Hf5Rh (C2/m) by optPBE-vdW (remark: doubtful: it includes the strain energy of another functional's geometry) → formation energy -0.26 eV/atom
orthorhombic HgLi₂S₂Se₂Si (Fmm2) by DFT (LDA) → formation energy -0.84 eV/atom
hexagonal GeNiTi (P6̄m2) by OFR2 → volume 13.5 Å³/atom
rhombohedral Ca₃In₃MgSr (R3̄m), R-3m order with 50% unlike pairs by WC (remark: doubtful: it includes the strain energy of another functional's geometry) → energy relative to the R3m order with 50% unlike pairs 5.979 meV/atom
cubic AgHfRhSn (F4̄3m) by MACE-MPA-0 (machine-learned potential) → volume 18.3 Å³/atom
PdFeCo6 (Cmmm) by PET-OMat-S (machine-learned potential) → lowest optical phonon at the zone centre (negative if imaginary) 87.86 cm⁻¹
monoclinic CaSe₄V₂ (C2/m) by DFT-PBEsol → net magnetic moment 0.57 μB/atom
orthorhombic Cu₃O₄Sr (Cmmm) by DFT-PBEsol → longitudinal speed of sound in a polycrystal 5.231 km/s, transverse speed of sound in a polycrystal 2.730 km/s, elastic Debye temperature 385.4 K
rhombohedral ordered Na₀.₈Li₀.₂I (R3̄m), +2% biaxial strain in the (11-20) plane by DFT-PBEsol → hole mass (harmonic mean over directions) 0.800 m_e, energy relative to the unstrained cell 2.365 meV/atom, mean in-plane stress, positive in tension 0.603 GPa
trigonal ordered Zn₀.₂₅Cd₀.₇₅S₀.₂₅Te₀.₇₅ (P3m1) by N12 → formation energy -0.34 eV/atom
NiO2 (Fm-3m) by r²SCAN+rVV10 → density 5.992 g/cm³, mean distance to the nearest neighbour 2.013 Å, lattice constant a 4.650 Å, shortest distance from Ni to another atom 2.013 Å
ω-Ti, +1% uniaxial strain along [0001], other dimensions held by DFT-PBEsol (remark: doubtful: the average over energy may be far from the value at the Fermi level itself, and can even change the other way) → density of states within about 0.2 eV of the Fermi level 1.001 states/eV per atom